DFT results

formula  space group  system  method  remark  result
TaWN2  Pc, monoclinic  -  DFT-HSE06  -  volume 10 Å³ per atom
CdZn4O5  I-4m2, tetragonal  Ga incorporated on the Zn sublattice (site 1 of 2), 1 in 20  DFT-HSE06  doubtful: it includes the strain energy of another functional's geometry  substitution energy -0.7 eV
hafnium diantimonide (HfSb2)  Pnnm, orthorhombic  (010)-oriented surface, 11.2 Å film  DFT-HSE06  doubtful: it includes the strain energy of another functional's geometry  surface energy 0.9 J/m²
CaAl2Si2-type BaMg2As2  -  -  DFT-PBEsol  -  formation energy -1.0 eV per atom
beta1-Cu3Al  Fm-3m  Cr substituting for Al, 1 in 8  DFT-r2SCAN  -  density of states within about 0.4 eV of the Fermi level 0.266 states/eV per atom; spin polarisation near the Fermi level -0.77 %; net spin moment of the cell 4.032 μB; largest spin moment on one atom 3.549 μB
W2As3  C2/m  Ni substituting for W (6-fold site), 1 in 12  DFT-PBEsol  -  substitution energy 0.5 eV
Ag2Cu3  I4/mmm, tetragonal  (001)-oriented surface, 8.7 Å film  PET-OMAD-S (machine-learned potential)  -  surface energy 1.1 J/m²
YSc3Cu4  P4/mmm  -  r2SCAN+SOC  -  density of states within about 0.4 eV of the Fermi level 0.692 states/eV per atom